First-principles data

[AM05] Ag2Cu2Al [Imm2]: density of states within about 0.2 eV of the Fermi level = 0.271 states/eV per atom
[r2SCAN] Nb3Al2 [P4/mbm], at 5 GPa: density of states within about 0.2 eV of the Fermi level = 0.361 states/eV per atom